Computed values

BaCaPb (space group Pnma), (001) surface, 9.6 Å film | HSE | EA 2.11 eV
K₂TiF₅(100) (space group Immm), t_film = 8.0 Å | GGA-PBEsol | EA 1.57 eV
CoSeS(001) (space group P2₁3), t_film = 5.6 Å | HSE (remark: doubtful: this k-mesh is coarse for a metal) | EA 4.25 eV
PbO (space group Pnma), two-dimensional crystal, 1 monolayer | r²SCAN+rVV10 | EA 2.21 eV
In₂Si₂Te₅S, two-dimensional crystal | HSEsol (remark: doubtful) | EA 4.42 eV
ZrTeS₄, two-dimensional crystal | HSEsol | EA 4.75 eV
ScAgSe₂(100) (space group P2₁2₁2₁), t_film = 6.0 Å | GGA-PBEsol | EA 4.31 eV
KBiS₂(101̄0) (space group P3̄m1), t_film = 10.5 Å | sX-LDA | EA 3.58 eV
WMoS2Te2 (space group Pm), sheet, 1 layer | HSE06+D3(BJ) (remark: doubtful) | EA 4.60 eV
HgZn4S4Se (space group Imm2), (010) surface, 7.8 Å film | r²SCAN | EA 4.06 eV
NaSrBi (space group P-62m), (10-10) surface, 14.4 Å film | r²SCAN | EA 2.41 eV
Na₂PtSe₂(100) (space group Cmc2₁), t_film = 3.7 Å | HISS | EA 2.77 eV
Mg₅SSe₄(010) (space group Immm), t_film = 8.1 Å | sX-LDA | EA 3.69 eV
NdZnAsO(100) (space group P4/nmm), t_film = 4.0 Å | r²SCAN | EA 4.07 eV
KCNS, (010) film, about 13 Å thick, with O for the outermost S | HSE06@PBE | EA 1.06 eV
CuSe₂Cl (space group P2₁/c), two-dimensional crystal, 2 ML | rVV10 | EA 5.15 eV
MgZnSe2 (space group Pmn21), (100) surface, 8.2 Å film | LDA | EA 4.00 eV
Li₂TlAsS₄(100) (space group I4̄2m), t_film = 9.9 Å | rev-vdW-DF2 | EA 4.33 eV
FrNbF₆(112̄0) (space group R3̄), t_film = 4.1 Å | r²SCAN (remark: doubtful: this method may have relaxed the cell to another structure than the given one) | EA 3.66 eV
CuSO4, sheet | r²SCAN | EA 6.53 eV
KPb₂C₂O₆F (space group P6₃/mmc), two-dimensional crystal, 2 ML | r²SCAN+rVV10 | EA 1.94 eV
BaTiF6 (space group R-3m), (11-20) surface, 7.4 Å film | vdW-DF3-opt2 | EA 4.49 eV
BaH₄O₂Br₂(001) (space group C2/c), t_film = 3.8 Å | r²SCAN | EA 1.57 eV
Ag₂Cu₂TeO₆(010) (space group C2/m), t_film = 8.8 Å | r²SCAN (remark: not the ground state) | EA 4.87 eV
Ca2RhF8 (space group C2/m), (100) surface, 9.0 Å film | r²SCAN | EA 5.57 eV
Ti₂Pt₃Se₁₀ (space group C2/m), two-dimensional crystal, 2 ML | HSE06+D3(BJ) | EA 4.77 eV
Al₅P₂As₃(100) (space group C2), t_film = 13.3 Å | vdW-DF-cx | EA 4.62 eV
Zn₂SnGeAs₄(100) (space group I4̄), t_film = 8.6 Å | HSE | EA 4.65 eV
Cd₃O₂Cl₂(001) (space group P2₁/c), t_film = 14.9 Å | r²SCAN | EA 4.33 eV
NbSe₂IBr (space group P1̄), two-dimensional crystal, 1 monolayer | HSE06+D3(BJ) | EA 3.80 eV
KNa2VO4 (space group I-42m), (100) surface, 11.5 Å film | GGA-PBEsol | EA 2.63 eV
In₃Ga₂P₅(100) (space group C2), t_film = 18.0 Å | HSE06@PBE | EA 3.14 eV